Calculated properties

At the PET-MAD, anharmonic (SCPH), static frequency at 300 K, on a structure that the potential relaxed and DFT didn't level, cubic ScPt2In (space group Fm-3m, cubic) (temperature: 300) shows a static-limit frequency of the softest q = 0 optical phonon at 300 K from SCPH with a machine-learned force field of 70 1/cm.